DFT results

| crystal | symmetry | system | functional | remark | result |
|---|---|---|---|---|---|
| magnesium monoxide (MgO) | - | magnesium vacancy adjacent to a sodium substitutional on magnesium (V(Mg)–Na(Mg)), in its lowest form at each charge | DD-r²SCAN | the supercell may bias an open shell's anisotropy; not checked against measurements | P_min (q = 0), lowest principal value of the elastic dipole tensor Pij (P > 0 for expansion) 6.7 eV; P2 (q = 0), elastic dipole tensor eigenvalue with P1 ≤ P2 ≤ P3 (positive for expansion) 9.6 eV; maximum eigenvalue of the elastic dipole tensor Pij for q = 0 (positive = expansive) 10.2 eV |
| gaseous Sn(dmamp)2⁺ | - | doublet, cation of: bis(1-dimethylamino-2-methyl-2-propoxo)tin | ωB97X-D3(BJ) | - | ZPE correction 11.037 eV |
| dissociation of adsorbed BHCl2 into adsorbed BCl2 and H on Cu(111) | - | - | harmonic transition-state theory on r²SCAN+rVV10//rev-vdW-DF2 | the same calculation in rev-vdW-DF2 missed its lab check on barriers | log10 k_fwd (s⁻¹) at 200 °C 8.0; log10 k_fwd (s⁻¹) at 300 °C 9.0; log10 k_fwd (s⁻¹) at 400 °C 9.8; base-10 logarithm of the per-site reverse rate constant in s⁻¹ at 300 °C and unit coverages 10.6; log10 of the reaction probability per gas-surface collision at 300 °C 0.0 |
| the reaction HiPr-amd* → iPr-amd* + H* on Si-terminated CoSi2(111) | - | HiPr-amd: N,N'-diisopropylacetamidine, iPr-amd: N,N'-diisopropylacetamidinate | r²SCAN+rVV10//rev-vdW-DF2 | the same calculation in rev-vdW-DF2 missed its lab check; the barrier may be too low, as DFT didn't follow the whole path | Ea from the adsorbed reactant 0.91 eV; apparent activation energy relative to the gas-phase reactant -0.85 eV |
| AlCl3 adsorbed on fluorinated rutile TiO2(110), with 5.2 terminal F and 5.2 bridging F per nm² | - | coverage 0.87 per nm², intact | r²SCAN+rVV10 | the gap nearly closes, so it's sensitive to the cell and method; the surface is metastable, as it has a lower form | total Bader charge summed over the adsorbate atoms, net of nuclear charge 0.08 e; adsorption-induced vacuum level shift 1.19 eV |
| amorphous SiO2 with 4.1 OH/nm² | - | reaction [C2H3O2]* + MoOCl4 → Cl* + [C2H3O2]MoOCl3 at a full inhibitor layer of acetic acid (bound by AcOH + OH* → C2H3O2* + H2O; 3.4 per nm²), less one molecule per cell,, 1.45 nm² cell | optB88-vdW//r²SCAN+rVV10 | not checked against measurements; one patch of a glass that a learned potential made; the slab has a lower form | ΔE_rxn (separated reactants → adsorbed products) -0.80 eV; E(separated products) − E(separated reactants) 0.23 eV |
| Al | Fm-3m | Mg-O pair (Mg on Al's site and interstitial O), 108-site supercell | RPBE on rescaled r²SCAN geometries | not checked against measurements; takes r2SCAN's k-mesh correction, which is too large for this functional; only an order of magnitude, with no vibrational entropy | equilibrium log₁₀[c_pair/(c1 c2)] in dilute solution at 100 °C (c1 and c2 for unpaired atoms, all concentrations per host atom) 3.5; equilibrium log₁₀[c_pair/(c1 c2)] in dilute solution at 400 °C (c1 and c2 for unpaired atoms, all concentrations per host atom) 2.3 |
| SiI3CH3 adsorbed on Si-terminated ZrSi2(021) (axes c < a < b) | - | - | r²SCAN+rVV10//rev-vdW-DF2 | the same calculation in rev-vdW-DF2 missed its lab check on binding energies | ΔG_ads (harmonic approximation, 200 °C, 10 Pa) 0.60 eV; ΔG_ads (harmonic approximation, 300 °C, 10 Pa) 0.87 eV; ΔG_ads (harmonic approximation, 400 °C, 10 Pa) 1.13 eV |
| Ge-for-Zr substitution at the (010)-plane 180° ferroelectric domain wall in o-phase (Pca2_1) ZrO2 | - | with the tetragonal pattern reversed and the polar layers in register, which is locally Pbca, charge 0, defect at (0, 0, 0) of the non-polar parent's cell, one defect per 54 Å² of wall, wall moving with oxygen crossing the cation plane | r²SCAN on r²SCAN+rVV10 geometries | not checked against measurements | activation energy of the single wall step that crosses the defect, taken in the easier direction 0.461 eV; barrier to the wall stepping through the defect in the less favorable direction 0.914 eV; largest overall uphill energy for the domain wall to get past the defect, easier of the two directions 1.145 eV; overall barrier to wall passage through the defect, higher-barrier direction 1.146 eV; energy barrier for moving the defect-free domain wall over the same wall area 0.688 eV |
| a-Ga-Zn-O (cation ratio Ga:Zn = 1:5) | - | Zn atom (bonded to 4 O; 3.71 Å from the defect) at interstitial H (charge +1; as a hydroxyl; nearest metals Ga at 2.3 Å, Zn at 2.6 Å, Ga at 2.7 Å, Zn at 2.9 Å and Zn at 3.1 Å) | HSE06 on r²SCAN geometries | such values missed their lab check; a learned potential made the glass | ⁶⁷Zn C_Q 14.7 MHz |
| Al(acac)Cl* → Al(acac)* + Cl* on the Al/Co-terminated CoAl(110) surface | - | acac: acetylacetonate | harmonic transition-state theory on rev-vdW-DF2 | this method missed its lab check on barriers | base-10 logarithm of the per-site reverse rate constant in s⁻¹ at 300 °C and unit coverages 10.2 |
| adsorbate-free Ru(0001) | - | C atom (in C6H14NSi; bonded to 3 H and C; one of 4 alike) of reacted SiH3(NiPr2) (split into C6H14NSi (on Ru) and 3 × H (on Ru)), coverage 0.99 per nm² | r²SCAN+rVV10 | other products may be lower | internuclear distance of the carbon-hydrogen bond 1.09 Å; d(C–C) 1.53 Å; perpendicular height above the outermost heavy atom of the adsorbate-free substrate 4.2 Å |
| gas-phase reaction Sn(NMe2)4 → Sn(NMe2)3 + NMe2 | - | - | a collision-limit estimate on r²SCAN-D4//PBE0-D3(BJ) | not checked against measurements | upper bound on log10(k∞/s⁻¹) at 200 °C 0.8; upper bound on log10(k∞/s⁻¹) at 300 °C 4.2; upper bound on log10(k∞/s⁻¹) at 400 °C 6.7 |
| β-Si3N4(0001) with 6.0 OH and 6.0 NH per nm² | - | reaction O-H* + Hf(OiPr)4 → O-Hf(OiPr)3* + iPrOH (Hf(OiPr)4 = tetraisopropoxohafnium), 1.50 nm² cell | ωB97M-V//r²SCAN+rVV10 | not checked against measurements; the slab has a lower form | ΔE_rxn (separated reactants → adsorbed products) -1.88 eV; E(separated products) − E(separated reactants) -0.88 eV; E_des of the gaseous product 1.00 eV |
| aqueous reaction HF + H16GeSi9 (SMILES [SiH2]1[SiH]2[SiH2][SiH]3[SiH2][SiH]1[SiH2][GeH]([SiH2]2)[SiH2]3) → H17FGeSi9 (SMILES [F][GeH]1[SiH2][SiH]2[SiH2][SiH]([SiH3])[SiH2][SiH]([SiH2]2)[SiH2]1) | - | undissociated molecules at 1 mol/L in pure water, no explicit solvent | ωB97M-V/C-PCM//B3LYP-D4 | checked against only a few measurements | Gibbs free energy of reaction at 25 °C 12.0 kJ/mol |
| Pt monomer on bare GaN(10-10) | - | unreacted with the surface | rev-vdW-DF2 | the same calculation in r2SCAN+rVV10 missed its lab check; the program warned about an electronic state | E_bind vs. free atom (> 0 if bound) 4.04 eV |
| isolated system of one neutral cobalt atom and one neutral cadmium atom | - | lowest electronic state found, relative to the separate atoms | scalar-relativistic CCSD(T) | not checked against measurements | pair potential V(r) at r = 1.6 Å 11.82 eV; pair potential V(r) at r = 1.8 Å 5.020 eV; pair potential V(r) at r = 2 Å 2.049 eV; pair potential V(r) at r = 2.2 Å 0.814 eV; pair potential V(r) at r = 2.4 Å 0.365 eV |
| isolated system of one neutral calcium atom and one neutral cadmium atom | - | lowest electronic state found, spin-unrestricted | scalar-relativistic r²SCAN | - | ⟨S^2⟩ at 0.6 Å separation 2.10; ⟨S^2⟩ at 0.7 Å separation 2.01; ⟨S^2⟩ at 0.8 Å separation 2.02; ⟨S^2⟩ at 0.9 Å separation 2.02; ⟨S^2⟩ at 1 Å separation 2.02; ⟨S^2⟩ at 1.1 Å separation 2.02 |
| orthorhombic Cu3Al | Pmmn, No. 59 | (100) top surface, current along [001], single crystal with fully diffuse surfaces, with the a axis shorter than b | r²SCAN + a Boltzmann size-effect model | not checked against measurements; its bulk resistivity comes from a calculation that missed its lab check | resistivity at 295 K for a film thickness of 5 nm 13.5 μΩ·cm; resistivity at 295 K for a film thickness of 10 nm 9.72 μΩ·cm; resistivity at 295 K for a film thickness of 20 nm 7.53 μΩ·cm |
| α-aluminum(III) oxide | R-3c, No. 167 | cerium substitutional on aluminum (Ce(Al)), charge +1, no free-carrier scattering, 1e20 defects/cm³, averaged over directions | HSE06 (partly with r²SCAN force constants) + T-matrix and Boltzmann transport | the same calculation in r2SCAN missed its lab check on dopants that give free carriers; the defect's scattering is probably a little low; may not be converged in the phonon mesh | LTC at room temperature with the defect modelled solely by changes in interatomic force constants 28.8 W/m·K |
| Sc,V-codoped polar orthorhombic ZrO2 (Pca2₁) with 6.25% Sc and 6.25% V on the cation sites | - | stress-free, one quasi-random Zr28Sc2V2O64 cell, single domain, axis 1 the long one and 3 along the polarization as counted from fluorite | r2SCAN | not checked against measurements | elastic stiffness C44 70 GPa; elastic stiffness C55 46 GPa; elastic stiffness C66 81 GPa |
| elemental silicon (Si) | - | nickel interstitial adjacent to substitutional sulfur (Ni(i)–S(Si)), net spin 0 μB at charge +2 and 1 μB at charge +1 | HISS | such values missed their lab check | structural relaxation energy of the q = +2 state from the atomic positions of the q = +1 state 0.26 eV; Huang–Rhys factor on the q = +2 potential energy surface, starting from the q = +1 structure 16; effective vibrational quantum ħΩ at charge +2 along the generalized coordinate Q between charge states +2 and +1 17 meV; structural relaxation energy of the q = +1 state from the atomic positions of the q = +2 state 0.15 eV; Huang–Rhys factor on the q = +1 potential energy surface, starting from the q = +2 structure 11; effective vibrational quantum ħΩ at charge +1 along the generalized coordinate Q between charge states +2 and +1 13 meV |
| CsCl-type RhAl Σ13 (431)[-111] symmetric tilt grain boundary | - | - | RPBE | not checked against measurements | separation energy 2.33 J m⁻² |
| heavily doped GaAs (F-43m) with 3.7% substitution of As by S ([S] = 8.1×10²⁰ cm⁻³) | - | periodic array of neutral dopants, at the undoped r2SCAN lattice, no spin-orbit coupling | HSE06 on r²SCAN geometries | not checked against measurements | shift of the valence band maximum on doping, referenced to the host atomic cores -0.087 eV; unfolded spectral weight of the valence band maximum 97 %; S contribution to the valence band maximum 1.1 %; ΔEC on doping (host-core aligned) -0.304 eV; band-unfolding weight of the CBM state 73 %; S-projected weight of the conduction-band edge 6.2 % |